compound	symmetry	system	theory	remark	highest zone-center phonon [cm-1]
BaSrAgBi	F-43m	+1.5% biaxial strain in the (111) plane	r2SCAN meta-GGA	without LO-TO splitting	98
ordered Sn0.2Ge0.8Se0.8Te0.2	R3m	+1.5% biaxial strain in the (0001) plane, other dimensions held	r2SCAN meta-GGA	without LO-TO splitting	196
ordered In0.25Al0.75Sb0.5P0.5	P3m1	-	r2SCAN meta-GGA	without LO-TO splitting	437
Cd4Zn2Se2Te3S	P1	+1% biaxial strain in the (100) plane	MACE-MPA-0 (machine-learned potential)	without LO-TO splitting	248